DFT results

A Cu substitutional on Ga in zinc-blende GaAs (space group #216) (charge -2, atom: As with 1 Cu at 2.36 Å and 3 Ga at 2.42 Å, 2.4 Å from the defect) was studied in PBEsol ΔSCF on r²SCAN geometries (remark: such values missed their lab check; one k-point can split like atoms by about 0.3 eV), where its binding-energy shift of the As 3d photoemission peak from its position in the defect-free material equals -0.83 eV.